{"compound": "reaction chd* → cyclo[CH2CHCHCHCHCH]* + H* on Mo(110) precovered with 10.7 H per nm²", "system": "1.12 nm² cell, chd: 1,3-cyclohexadiene", "method": "harmonic transition-state theory on r2SCAN+rVV10//rev-vdW-DF2", "remark": "the same calculation in rev-vdW-DF2 missed its lab check on clean surfaces' barriers; any barrier to entering the layer is left out; may be too fast, as any rise to the separated fragments isn't counted", "log10 of the reactive sticking coefficient at 300 °C, neglecting site blocking by the layer": 0.0}